bare Ta(110), ordered monolayer of the alkyne C20H38 (R-C≡CH → RCC* + ½ H2, R = octadecyl), 5.21 molecules per nm², 2 per cell by optB88-vdW on rev-vdW-DF2 geometries (remark: not checked against measurements) => reaction energy per molecule (from the uncoated surface and the gas, negative if favourable) -5.76 eV
amorphous InGaZnO_x (In/Ga/Zn molar ratio 5/1/3), In atom (neighbours O at 2.04, 2.07, 2.08, 2.29 and 2.35 Å; nearest metal Zn at 3.09 Å; 2.56 Å from the defect) at an O vacancy (charge +2; the missing O was bonded to 2 In and 2 Zn; nearest metals In at 2.1 Å, Zn at 2.4 Å, In at 2.6 Å, Zn at 2.8 Å and Zn at 2.8 Å) by LAK on r²SCAN geometries (remark: such values missed their lab check, which had only other elements; a learned potential made the glass; includes a lasting rearrangement of the glass) => quadrupole coupling C_Q of ¹¹⁵In 257 MHz, field-gradient asymmetry η 0.56
uncovered (111) face of rhodium, surface Rh atom (bonded to 9 Rh, and to 2 C of the adsorbate; 0.2 Å above the adsorbate-free surface's top heavy atom) beside intact adsorbed RuCp2, coverage 1.01 × 10¹⁴ cm⁻² by r²SCAN ΔSCF on r²SCAN+rVV10 geometries (remark: its lab check passed, but had no case like this; partly dissociated, with a bond stretched by over 18%; at best metastable, as a reacted form is lower) => core-level Rh 3d5/2 binding energy (from the Fermi level, calibrated to one measured line) 307.15 eV, core-level Rh 3d5/2 binding-energy shift (relative to the substrate's own line) -0.07 eV, initial-state part of the Rh 3d5/2 shift (relative to the substrate's own line) -0.32 eV, final-state (screening) part of the Rh 3d5/2 shift (relative to the substrate's own line) 0.25 eV
F2/hydroxylated bixbyite In2O3(111), bridging OH density 3.4 nm⁻², not dissociated, surface concentration 0.56E14 cm-2 by r²SCAN+rVV10 (remark: not checked against measurements; partly dissociated, with a bond stretched by over 18%; at best metastable, as a reacted form is lower in r2SCAN+rVV10) => adsorption energy (negative if bound) -0.70 eV